Within rev-vdW-DF2, CH3NC(CH3)O/Ru(10-15) is found to have a nearest-neighbour N_ads–Ru_surf distance of 2.05 angstrom, a nearest-neighbour O_ads–Ru_surf distance of 2.02 angstrom, a maximum C-N bond length within the adsorbate of 1.46 angstrom, a length of the C–C bond in the adsorbed state of 1.50 angstrom and a d(C–O) in the adsorbate of 1.29 angstrom.